Crystal & Space group & System & Theory & Remark & Result \\
\hline
monoclinic NaAuBr$_{3}$ & C2/m & - & SCAN & - & calculated VBM–CBM gap 0.46 eV \\
Ge2BiSbTe5 & P1 & - & GGA-PBEsol & - & unit-cell edge length a 6.097 Å; unit cell dimension b 7.357 Å; cell length c 7.360 Å; ρ 6.677 g/cm3; average nearest-neighbor distance 2.856 Å \\
monoclinic Ga$_{3}$Al$_{3}$Sb$_{3}$Bi$_{2}$As & Cm & at 3 GPa & LDA & doubtful & electron effective mass m* 0.15 m_e \\
GeSiO4 & Cmmm & +1% biaxial strain in the (100) plane, other dimensions held & HSE06@PBE & - & calculated E$_{g}$^dir 4.298 eV \\
orthorhombic K$_{4}$HfCO$_{6}$ & Imm2 & - & CHGNet 0.3.0 (machine-learned potential) & - & K$_{0}$ 35 GPa \\
trigonal Nb$_{3}$Co$_{2}$NiSi$_{3}$ & P3m1 & in the unit cell of V$_{3}$Co$_{2}$NiSi$_{3}$ & LDA & - & electronic density of states near the Fermi level (within about 0.2 eV) 0.508 states/eV per atom \\
orthorhombic Cs$_{2}$SnBr$_{3}$I$_{3}$ & Fmm2 & -2.4% isotropic strain within the (100) plane & GGA-PBE & - & V/N 43.4 Å3/atom \\
TbFe6Sn6 & Cmcm & - & GGA-PBE & - & E$_{form}$ -0.11 eV per atom \\